Simulation summary

Calculations on Hf5CuSn3 (space group P6_3/mcm, no. 193) (pressure: 8 GPa) with r2SCAN meta-GGA yield a density of states within about 0.4 eV of the Fermi energy of 0.635 states/eV per atom. With DFT (PBEsol), we obtain for ScNbC2 (space group P4/mmm, no. 123) a density of states within about 0.4 eV of the Fermi energy of 0.193 states/eV per atom. With r2SCAN+rVV10, we obtain for Fe2CoNi (space group Pmm2, no. 25) a density of states within about 0.4 eV of the Fermi energy of 0.788 states/eV per atom, an electron spin polarization in an energy window around E_F of -67.21 % and a maximum atom-resolved spin moment of 2.815 μ_B. Calculations on MoAsI (space group Pnma, no. 62) (-1% equibiaxial strain in (001)) with optB88-vdW yield a density of states within about 0.4 eV of the Fermi energy of 0.584 states/eV per atom. With optB88-vdW, we obtain for TiCo6Si2Ge4 (space group P-6m2, no. 187) a density of states within about 0.4 eV of the Fermi energy of 0.764 states/eV per atom. Calculations on Ti3PtSi4 (space group P21/m) with DFT (PBEsol) yield a density of states within about 0.4 eV of the Fermi energy of 0.516 states/eV per atom. Calculations on Ir8GeSi7 (space group Cm) with r2SCAN meta-GGA yield a density of states within about 0.4 eV of the Fermi energy of 0.421 states/eV per atom. With MS2, we obtain for Ti6AlSiC4 (space group P-6m2, no. 187) a density of states within about 0.4 eV of the Fermi energy of 0.287 states/eV per atom.